Simulation summary

ZrTe2 [R-3m] by HSE06+D3(BJ) -> mean atomic volume 29.1 Å³/atom
Sr₂SnO₄ (strontium orthostannate) [Cmce, No. 64], under 2.5 GPa by SCAN+rVV10 -> mean atomic volume 14.5 Å³/atom